First-principles data

| Crystal | Symmetry | Case | Method | Remark | Isotropic ⁹¹Zr hyperfine coupling a [MHz] |
|---|---|---|---|---|---|
| monoclinic ZrO2 | P21/c | Cl on O's site next to interstitial H, charge -1, spin 1/2, on the O site with 3 Zr at a mean 2.09 Å, about C1 symmetry, nucleus: Zr with 7 O at 2.05 to 2.34 Å and 1 Cl at 3.28 Å, 4.02 Å from the atom with the most spin | r²SCAN on HSE06 geometries | hardly checked against measurements for such a metal; much of the isotropic part may be the PAW potential's error; the isotropic part is numerically unsure by about 3 MHz; the orbital term is left out, and may be large; the isotropic part lacks core polarization; in a test radical the isotropic part was over 25% off the all-electron value | 4.76 |
| HfZrO4 | Pc | Ta on Hf's site next to Y on Hf's site, polar orthorhombic phase, Hf and Zr in alternate (001) planes, charge +1, spin 1/2, about C1 symmetry, nucleus: Zr with 7 O at 2.04 to 2.26 Å, 3.13 Å from the atom with the most spin | hybrid DFT (HSE06) | a lower, rearranged state exists; the isotropic part is numerically unsure by about 3 MHz; the isotropic part lacks core polarization | 4.82 |